First-principles data

| Crystal | Symmetry | Functional | Result |
|---|---|---|---|
| Na3CePu2Se6 | C2/m | r2SCAN+rVV10 | calculated band-gap energy 0.37 eV |
| C14H18Cu2N2O14 | P-1, triclinic | r2SCAN+rVV10 | T_CW -5.5 K |
| Rb3DyV2O8 | P-3m1 | r2SCAN meta-GGA | energy separation between the two highest valence bands 0.00 eV |
| Cl4H8Si5 | I-4, tetragonal | r2SCAN+rVV10 shifted to the HSE06 gap | n(E ⊥ c) at 589 nm 1.92; n (E ∥ c, λ = 589 nm) 1.86 |
| CuSiY | P63/mmc, hexagonal | r2SCAN meta-GGA | CIELAB lightness L* 74; color coordinate a* 9; CIELAB b* 22; CIE 1976 a,b chroma 24 |
| NiSe4V2 | C2/m, monoclinic | r2SCAN meta-GGA | shear modulus μ 44.5 GPa; elastic modulus (E) 111 GPa; lateral contraction ratio ν 0.25; D_calc 6.02 g/cm^3; bulk modulus −V(∂P/∂V) 73.8 GPa; universal anisotropy index A^U 0.28 |
| PuRb3S6Tm2 | C2/m, monoclinic | r2SCAN+rVV10 | DOS effective mass m_d* of the conduction band 7.3 m0; effective DOS N_c (T = 300 K) 5e+20 cm^-3; separation between the lowest conduction band and the next one of the same spin 0.07 eV; energy separation to the opposite-spin conduction band minimum 0.49 eV; hole DOS effective mass 14 m0; effective density of states in the valence band at room temperature 1.3e+21 cm^-3 |
| Ag2O4RbV | I-42m, tetragonal | r2SCAN meta-GGA | Rb 4p electron count per atom (filled states) 6.0; band center ε_4p − E_VBM of occupied Rb states -10.02 eV; Ag 4d electron count per atom (filled states) 9.9; band center ε_4d − E_VBM of occupied Ag states -2.39 eV; V 3d electron count per atom (filled states) 3.0; band center ε_3d − E_VBM of occupied V states -4.20 eV |